First-principles data

Task: estimate the r2SCAN+rVV10 result for tetragonal Ag4SiTe5 (space group I4).
Answer: shear modulus 21.6 GPa, modulus of elasticity 57.2 GPa, Poisson ratio (ν) 0.33, density ρ 7.44 g/cm3, bulk modulus of elasticity 54.8 GPa and universal anisotropic index 0.88

Q: What does r2SCAN+rVV10 give for triclinic C17H14N2O (space group P-1)?
A: The shear modulus is 3.8 GPa, the modulus of elasticity is 10.4 GPa, the Poisson ratio (ν) is 0.36, the density ρ is 1.35 g/cm3, the bulk modulus of elasticity is 11.6 GPa and the universal anisotropic index is 2.5.

Q: What does r2SCAN give for cubic Sc6Sn2N (space group Fm-3m)?
A: The shear modulus is 43.8 GPa, the modulus of elasticity is 113 GPa, the Poisson ratio (ν) is 0.28, the density ρ is 4.78 g/cm3, the bulk modulus of elasticity is 86.9 GPa and the universal anisotropic index is 1.2.

Task: estimate the r2SCAN result for tetragonal Pd8Ga (space group I4/mmm).
Answer: shear modulus 43.5 GPa, modulus of elasticity 121 GPa, Poisson ratio (ν) 0.39, density ρ 11.5 g/cm3, bulk modulus of elasticity 183 GPa and universal anisotropic index 2.2